{"formula": "beta-gallium oxide", "case": "iron–fluorine defect pair (Fe_Ga–F_O), charge +1, spin 5/2, on the O site with 3 Ga at a mean 1.91 Å and the Ga site with 6 O at a mean 2.00 Å, about C1 symmetry, nucleus: F with 2 Ga at 1.92 to 2.20 Å and 1 Fe at 2.19 Å, part of the defect, 2.19 Å from the atom with the most spin", "xc": "DD-PBE0 on HSE06 geometries", "¹⁹F isotropic hfc constant [MHz]": 46.8, "anisotropic ¹⁹F hyperfine constant b (A∥ = a + 2b) [MHz]": 15.0, "atomic spin population (Voronoi partitioning) [electrons]": 0.037}